First-principles data

Formula; Space group; Case; Functional; Remark; Result
m-HfO2; -; hafnium interstitial, net spin 1 μB at charge +3 and 0 μB at charge +2; r2SCAN; -; "mass-weighted atomic displacement between the relaxed +3 and +2 charge states 3.01 amu^½ Å; ΔR_max between charge states +3 and +2 0.14 Å"
quartz (SiO2); P3221; oxygen interstitial, net spin 0 μB at charge 0 and 1 μB at charge -1; r2SCAN; -; "mass-weighted atomic displacement between the relaxed 0 and -1 charge states 5.54 amu^½ Å; ΔR_max between charge states 0 and -1 0.59 Å"
β-Si3N4; P63/m; vacancy-silicon pair (V_N–Si_N), on the N site with 3 Si neighbours at a mean 1.74 Å and the N site with 3 Si neighbours at a mean 1.74 Å, net spin 1 μB at charge -1 and 0 μB at charge -2; DD-r2SCAN; one charge is never the lowest (negative U); "mass-weighted atomic displacement between the relaxed -1 and -2 charge states 1.81 amu^½ Å; ΔR_max between charge states -1 and -2 0.18 Å"
4H-SiC; -; carbon-site selenium, on the hexagonal site of C, net spin 0 μB at charge +2 and 1 μB at charge +1; HISS; -; "mass-weighted atomic displacement between the relaxed +2 and +1 charge states 1.51 amu^½ Å; ΔR_max between charge states +2 and +1 0.22 Å"
diamond cubic Si; Fd-3m; interstitial Tc, net spin 0 μB at charge +1 and 1 μB at charge 0; DD-r2SCAN; -; "mass-weighted atomic displacement between the relaxed +1 and 0 charge states 0.40 amu^½ Å; ΔR_max between charge states +1 and 0 0.01 Å"
monoclinic Ga2O3; -; nitrogen at an interstitial site, net spin 2 μB at charge +1 and 1 μB at charge 0, in a metastable form at charge +1; HISS; -; "mass-weighted atomic displacement between the relaxed +1 and 0 charge states 2.65 amu^½ Å; ΔR_max between charge states +1 and 0 0.22 Å"
α-Al2O3; -; oxygen-site vacancy, net spin 0 μB at charge +2 and 1 μB at charge +1; DD-r2SCAN; -; "mass-weighted atomic displacement between the relaxed +2 and +1 charge states 1.81 amu^½ Å; ΔR_max between charge states +2 and +1 0.18 Å"
wurtzite GaN; P63mc; vacancy of Ga, net spin 0 μB at charge +1 and 1 μB at charge 0, in a metastable form at charge 0; r2SCAN; "the spin is unsure; may be a broken-symmetry spin state"; "mass-weighted atomic displacement between the relaxed +1 and 0 charge states 1.46 amu^½ Å; ΔR_max between charge states +1 and 0 0.15 Å"